monoclinic In<sub>2</sub>Al<sub>2</sub>As<sub>2</sub>SbP [No. 6] by DFT (PBE) => atomic volume 27.2 Å^3/atom
monoclinic GeSi<sub>3</sub>O<sub>8</sub> [No. 5] by DFT-LDA => lattice parameter along the a axis 6.949 angstrom, lattice parameter b 6.938 angstrom, c-axis lattice parameter 6.823 angstrom
orthorhombic CoWP (001) surface [No. 62], 6.7 Å film by DFT (PBEsol) => electronic density of states near the Fermi level (within about 0.2 eV) 0.707 states/eV per atom
cubic NbV<sub>3</sub> [No. 225] by DFT (PBE) => crystal density 6.958 g/cc, average distance from each atom to its closest neighbor 2.670 angstrom, lattice parameter along the a axis 6.167 angstrom, average distance d<sub>avg</sub> from V to the 8 nearest atoms 2.670 angstrom, average distance d<sub>avg</sub> from Nb to the 8 nearest atoms 2.670 angstrom
rhombohedral PdPtF<sub>6</sub> (11-20) surface [No. 148], 5.3 Å film by r2SCAN meta-GGA => work function Φ 8.06 eV
KYF<sub>4</sub>, (11-20) film, about 8 Å thick (on the ordered crystal's own axes), with Na for the outermost K by r2SCAN meta-GGA => VBM depth below vacuum 8.27 eV
Ni2TlS2 [I4/mmm], neutral Tl-on-Ni antisite, 25-atom cell, from the pure elements by DFT-LDA (remark: doubtful: it includes the strain energy of another functional's geometry) => E<sub>form</sub> 1.76 eV
monoclinic InGaTe<sub>2</sub> [No. 10], O<sub>i</sub> (q = 0) center, 24-atom cell, from the pure elements by DFT (PBEsol) (remark: doubtful: it includes the strain energy of another functional's geometry) => E<sub>form</sub> -1.20 eV
tetragonal Au<sub>4</sub>NI (100) surface [No. 119], 3.6 Å film by r2SCAN meta-GGA => average distance from each atom to its closest neighbor 2.120 angstrom, geometric slab thickness excluding atomic radii 3.029 angstrom, minimum distance between any two atoms 2.016 angstrom
orthorhombic Mg<sub>2</sub>Zn<sub>3</sub>O<sub>5</sub> [No. 44], V<sub>Zn</sub> (q = 0) center (site 1 of 2), 30-atom cell, from the pure elements by PBEsol+D3(BJ) (remark: doubtful: it includes the strain energy of another functional's geometry) => E<sub>form</sub> 6.61 eV
trigonal Mo<sub>4</sub>S<sub>3</sub>Se<sub>5</sub> [No. 156], P<sub>S</sub> center (site 1 of 3), 1 in 9 by PBE+D3(BJ) => substitutional energy 1.68 eV
monoclinic CuAl<sub>7</sub> [No. 10], V<sub>Cu</sub> (q = 0) center, 32-atom cell, Al-rich by DFT (PBEsol) => E<sub>form</sub> 0.67 eV